DFT results

crystal, symmetry, system, functional, result
B31 nickel monosilicide(001) slab, -, 5.5 Å film, MACE-MPA-0 (machine-learned potential), surface formation energy 1.81 J/m^2
Mg3Zn2O5, C2/m, "(100) surface, 17.3 Å film", GGA-PBE, CBM depth below vacuum 3.97 eV
tetragonal Pd5InAs, P4/mmm, "Pt_Pd (12-fold site), 1 in 20", PET-OMat-S (machine-learned potential), energy of substitution 0.16 eV
monoclinic ZnN2H4Se, P2_1, "Cu_Zn, 1 in 4", GGA-PBEsol, energy of substitution 1.70 eV
tetragonal Fe4Ni(110) slab, I4/m, 4.5 Å film, GGA-PBE, electronic density of states near the Fermi level (within about 0.2 eV) 1.276 states/eV per atom; spin polarization near EF -68.29 %; maximum local spin moment 2.890 μ_B
hexagonal diamond Si, P63/mmc, "(11-20) surface, 7.7 Å film, hydrogen-capped", GGA-PBEsol, ionization energy 4.89 eV
rhombohedral CoAg(11-20) slab, R-3m, 6.7 Å film, GGA-PBEsol, workfunction 4.43 eV
orthorhombic CoNiSi4, Pmmn, "Vac_Ni×, 24-atom cell, from the pure elements", GGA-PBE, defect formation enthalpy ΔHf 2.40 eV